Calculated properties

| Formula | Space group | System | Theory | Result |
|---|---|---|---|---|
| W4MoGe5Si5 | P1, no. 1 | - | HSEsol | density of states within about 0.4 eV of the Fermi level 0.098 states/eV per atom |
| NbVW2 | F-43m, no. 216 | - | BLYP | density of states within about 0.4 eV of the Fermi level 0.831 states/eV per atom |
| HfTi5N4 | P-1, no. 2 | C dopant on a N site (C_N) (next to 1 Hf and 5 Ti), 1 of 12 replaced | r²SCAN | density of states within about 0.4 eV of the Fermi level 0.510 states/eV per atom |
| WV2O6 | P4_2/mnm, no. 136 | Sc dopant on a W site (Sc_W), 1 of 4 replaced | HSE06 | density of states within about 0.4 eV of the Fermi level 0.002 states/eV per atom; net spin moment of the cell 13 μB; largest spin moment on one atom 1.637 μB |